First-principles data

wurtzite gallium nitride [P6$_3$mc], Ir-on-Ga substitution (Ir$_{\mathrm{Ga}}$), charge -1, spin 3/2, about C3v symmetry, nucleus: Ga with 4 N at 1.90 to 1.96 Å, 3.19 Å from the atom with the most spin, mean of 6 alike by HSE06 => ⁶⁹Ga nuclear quadrupole coupling eQV_zz/h -13.2 MHz, EFG asymmetry parameter η 0.16, net unpaired spin inside the atomic Voronoi polyhedron 0.017 electrons, atomic d spin population ρ$_d$ (PAW sphere) 0.006 electrons